Task: estimate the PET-OMat-S (machine-learned potential) result for TaTi3Si2 (#42).
Answer: VRH shear modulus G 99.45 GPa, VRH-averaged elastic modulus E 246.4 GPa, Voigt-Reuss-Hill Poisson ratio ν_VRH 0.239, longitudinal wave velocity of the polycrystalline aggregate 6.574 km/s, speed of sound (shear waves, polycrystal) 3.852 km/s and Debye temperature from elastic constants 507.6 K

Task: estimate the GGA-PBEsol result for YGa3 (#221) (ε_biax = -3% in the (001) plane, all other strains zero) (remark: without LO-TO splitting).
Answer: highest phonon wavenumber at q = 0 (without LO–TO splitting) 239 1/cm

Task: estimate the TM result for In4Ga2P5As (#156).
Answer: hole eff. mass (directional harmonic avg.) 0.167 mₑ

Q: What does TM give for SrPtCu4 (#187)?
A: The density of states N(E) averaged over approximately EF ± 0.2 eV is 0.300 states/eV per atom.

Task: estimate the EAM (force field) result for PdPt2Ni8 (#12).
Answer: VRH shear modulus G 64.97 GPa, VRH-averaged elastic modulus E 175.2 GPa, Voigt-Reuss-Hill Poisson ratio ν_VRH 0.348, longitudinal wave velocity of the polycrystalline aggregate 4.739 km/s, speed of sound (shear waves, polycrystal) 2.288 km/s and Debye temperature from elastic constants 336.8 K

Q: What does r²SCAN give for Ag3Au5Al6 (Amm2) (at 7.5 GPa)?
A: The a-axis length is 4.762 Å, the b-axis length is 4.763 Å, the lattice parameter c is 19.19 Å, the density is 11.22 g cm⁻³, the ⟨dNN⟩ is 2.629 Å and the shortest Al–neighbor distance in the first coordination shell is 2.570 Å.

Task: estimate the HSE result for ordered Y2Hf1.5Zr1.5O9 (#8).
Answer: calculated energy gap 4.49 eV

Task: estimate the HSE result for UPd2Ge2 (I4/mmm) (remark: not the ground state; doubtful).
Answer: formation enthalpy -0.82 eV per atom